Calculations on calcium silver oxide (CaAgO$_2$) (space group C2/m, #12) with r2SCAN yield a CIELAB lightness L* of 67, an a* coordinate in CIELAB color space of 6, a b* (CIELAB color) of 12 and a CIELAB chroma of 14.
Calculations on the Ba-In-Bi compound Ba$_2$InBi$_2$ (space group P4/mbm, #127) with r2SCAN+rVV10 yield a CIELAB lightness L* of 70, an a* coordinate in CIELAB color space of 0.00, a b* (CIELAB color) of -4 and a CIELAB chroma of 4.
Calculations on the Y-Zr-Ga compound YZr$_2$Ga$_4$ (space group I4/mmm, #139) with r2SCAN yield a CIELAB lightness L* of 74, an a* coordinate in CIELAB color space of -2, a b* (CIELAB color) of -2 and a CIELAB chroma of 3.
Calculations on SrMgPdZn (space group R3m) with r2SCAN yield a CIELAB lightness L* of 85, an a* coordinate in CIELAB color space of -1, a b* (CIELAB color) of 9 and a CIELAB chroma of 9.
With r2SCAN, we obtain for the Pd-Pt-Al compound Pd$_2$Pt$_3$Al$_3$ (space group Immm, #71) a CIELAB lightness L* of 81, an a* coordinate in CIELAB color space of 1, a b* (CIELAB color) of 8 and a CIELAB chroma of 8.
Calculations on the Ca-La-In compound CaLaIn$_2$ (space group P4/mmm, #123) with r2SCAN yield a CIELAB lightness L* of 83, an a* coordinate in CIELAB color space of 1, a b* (CIELAB color) of 0.00 and a CIELAB chroma of 1.
With r2SCAN, we obtain for NiPt3 (space group Pmm2) a CIELAB lightness L* of 86, an a* coordinate in CIELAB color space of 1, a b* (CIELAB color) of 5 and a CIELAB chroma of 5.
Calculations on Ba$_2$GeAsP (space group P2$_1$/m, #11) with r2SCAN+rVV10 yield a CIELAB lightness L* of 63, an a* coordinate in CIELAB color space of 1, a b* (CIELAB color) of -1 and a CIELAB chroma of 1.